Calculated properties

ZrNbN2 (#123), +1.12% [110]/[001] shear strain by WC -> density of electronic states g(E) within roughly 0.2 eV on either side of the Fermi level 0.451 states/eV per atom, avg. Fermi velocity v_F 8.269 10⁵ m/s
LaNiGa3 (I4mm) by HSE06 -> density of electronic states g(E) within roughly 0.2 eV on either side of the Fermi level 0.359 states/eV per atom
CaCu2 (Imma) by PET-OMat-S (machine-learned potential) -> lowest zone-centre optic mode frequency (negative when imaginary) 97.23 1/cm
Rh5Al (#123) by PBEsol -> electron-phonon resistivity at 300 K 12.4 micro-ohm cm
RhSn2 (Fm-3m) by PET-MAD-S 1.6 (machine-learned potential) -> incompressibility 98 GPa
LiLa2NbO6 (#14) by WC (remark: doubtful: it includes the strain energy of another functional's geometry) -> ΔE_f -3.22 eV per atom
LaCr2SiGeC (P4mm) by MACE-MPA-0 (machine-learned potential) -> volume 15.1 Å³ per atom
EuAg2Si2 (#139) by r2SCAN (remark: without LO-TO splitting) -> highest Γ-point phonon frequency 439 1/cm
ordered CdS0.2Se0.8 (#82) by PBEsol -> lowest zone-centre optic mode frequency (negative when imaginary) 46.72 1/cm
ZrCu2Ge2 (#139) by MACE-MPA-0 (machine-learned potential) (remark: without LO-TO splitting) -> highest Γ-point phonon frequency 285 1/cm
RbMgSb (#129) by PBEsol -> lowest zone-centre optic mode frequency (negative when imaginary) 62.47 1/cm
K3Na3Sb2AsH3 (#146) by r2SCAN -> ΔE_f -0.40 eV per atom
HfNbTa2Ge2 (#63), at 2.5 gigapascals by PET-MAD-S 1.6 (machine-learned potential) (remark: without LO-TO splitting) -> highest Γ-point phonon frequency 269 1/cm
Zr2VAl3 (R-3m) by HSE06 -> lowest zone-centre optic mode frequency (negative when imaginary) 137.8 1/cm
bismuthinite (Bi2S3) (Pnma), -0.8% uniaxial strain along [001] by DD-RSH-CAM+SOC -> calculated band gap 1.43 eV [lab value: unstrained Bi2S3 (Pnma): band gap 1.3 eV (298 K)]
MoInZn2 (#123) by r2SCAN -> calculated band gap 0.00 eV
CaAl2S4 (calcium thioaluminate) (#166) by HSE06+D3(BJ) -> C13 22.10 GPa, C33 61.57 GPa, C44 16.21 GPa, Poisson's ratio (Voigt–Reuss–Hill average) 0.285
ZnTeO4 (#13) by mBJ (remark: doubtful) -> harmonic mean of the directional hole effective masses 1.711 m_0
CaMgAl (#189) by PET-OMat-S (machine-learned potential) -> ΔE_f -0.15 eV per atom
HfWSe2Te2 (#187) by PBEsol -> density of electronic states g(E) within roughly 0.2 eV on either side of the Fermi level 0.372 states/eV per atom
1T-HfS2 (P-3m1) by r2SCAN+D3(BJ) (remark: doubtful: two programs disagree under rev-vdW-DF2) -> c-axis component of the lattice thermal conductivity tensor at room temperature 2.977 W/(m K)
InSnF5 (Immm), +1.5% biaxial strain in the (001) plane by r2SCAN -> E_strained − E_unstrained 2.743 meV per atom, average in-plane normal stress (+ tensile, − compressive) 1.364 GPa
TiIrPtAu (#47), at the lattice parameters of TiIrPtNi by r2SCAN -> lowest zone-centre optic mode frequency (negative when imaginary) 134.8 1/cm
GaAlIn2SbAs3 (#25) by PET-OMAD-S (machine-learned potential) -> volume 26.8 Å³ per atom
SrAl2Te4 (I422), -2.25% biaxial strain in the (001) plane by r2SCAN -> lowest zone-centre optic mode frequency (negative when imaginary) 41.48 1/cm, average high-frequency dielectric constant 6.672, direction-averaged n(0) 2.583
ScFe4Au (F-43m) by r2SCAN -> calculated band gap 0.00 eV
Sr2In2O5 (#123) by PBEsol -> C11 165.8 GPa, C12 179.4 GPa, C13 58.79 GPa, C33 128.4 GPa, C44 27.73 GPa
ordered HgS0.4Te0.6 (#44) by PBEsol (remark: without LO-TO splitting) -> highest Γ-point phonon frequency 245 1/cm
Sr2CdSb2 (Cmc21) by HSE06 -> calculated band gap 1.25 eV
FeCu2In4 (I4/mmm) by HSE06 (remark: not the ground state) -> calculated band gap 0.00 eV
Hg2GeSiBi4 (#82) by r2SCAN -> density of electronic states g(E) within roughly 0.2 eV on either side of the Fermi level 0.133 states/eV per atom
BeZn4S3Se2 (#160) by r2SCAN -> static k value 8.9